DFT results

AlN(000-1)-(2×2)-Al_ad, clean surface, neutral Sb atom on N's site, surface supercell of 1.00 nm² by r²SCAN+rVV10 -> mean host–Sb bond length, layer 5 2.56 Å